{"compound": "SiHCl insertion into H3Si-SiH3", "method": "CCSD(T) at the basis limit", "barrier to insertion [kJ mol⁻¹]": 22.90, "reaction energy E_rxn [kJ mol⁻¹]": -186.19, "singlet–triplet gap of the inserting species [kJ mol⁻¹]": 148.18}
{"compound": "CBrI insertion into H3C-SnH3", "method": "OrbMol (a learned potential, on PBE0 structures)", "barrier to insertion [kJ mol⁻¹]": 25.52, "reaction energy E_rxn [kJ mol⁻¹]": -312.72, "singlet–triplet gap of the inserting species [kJ mol⁻¹]": 50.51}
{"compound": "C(OH)2 insertion into H3Si-SiH3", "method": "OrbMol (a learned potential, on PBE0 structures)", "barrier to insertion [kJ mol⁻¹]": 67.51, "reaction energy E_rxn [kJ mol⁻¹]": -130.79, "singlet–triplet gap of the inserting species [kJ mol⁻¹]": 254.15}
{"compound": "Si(SH)(SiH3) insertion into H3Si-SnH3", "method": "OrbMol (a learned potential, on PBE0 structures)", "barrier to insertion [kJ mol⁻¹]": 31.05, "reaction energy E_rxn [kJ mol⁻¹]": -167.96, "singlet–triplet gap of the inserting species [kJ mol⁻¹]": 122.63}
{"compound": "Al(SiH3) insertion into H3Si-SiH3", "method": "CCSD(T) (Psi4, jul-cc-pV(D+d)Z)", "barrier to insertion [kJ mol⁻¹]": 62.58, "reaction energy E_rxn [kJ mol⁻¹]": -109.44, "singlet–triplet gap of the inserting species [kJ mol⁻¹]": 137.40}
{"compound": "SiHCl insertion into H3Ge-OH", "method": "MP2 (Psi4)", "barrier to insertion [kJ mol⁻¹]": -47.53, "reaction energy E_rxn [kJ mol⁻¹]": -291.18}
{"compound": "AlCl insertion into H3Si-SnH3", "method": "r2SCAN (Psi4)", "barrier to insertion [kJ mol⁻¹]": 50.85, "reaction energy E_rxn [kJ mol⁻¹]": -94.67, "singlet–triplet gap of the inserting species [kJ mol⁻¹]": 251.22}
{"compound": "CHI insertion into H3C-GeH3", "method": "OrbMol (a learned potential, on PBE0 structures)", "barrier to insertion [kJ mol⁻¹]": 24.75, "reaction energy E_rxn [kJ mol⁻¹]": -370.14, "singlet–triplet gap of the inserting species [kJ mol⁻¹]": 11.09}